compound, symmetry, system, functional, remark, result
Ba2CaNb4O12Pb, Fmmm, -, DFT (r2SCAN), -, D(E) averaged from about 0.4 eV below to about 0.4 eV above EF 0.283 states/eV per atom
bismuth monophosphide (BiP), R3m, "(11-20) face, film thickness 12.2 Å", SCAN, doubtful, computed Eg (direct) 0.701 eV
hcp Cu, P63/mmc, "neutral Cu vacancy, under +2% of biaxial strain in the (0001) plane, 36-atom cell", DFT (r2SCAN), -, D(E) averaged from about 0.4 eV below to about 0.4 eV above EF 0.296 states/eV per atom
AlGaIn2O6, P-6m2, "substitutional mercury impurity at the aluminum site (Hg_Al), 1/4 substitution", MACE-MPA-0+D3(BJ) (machine-learned potential), -, substitution energy 7.64 eV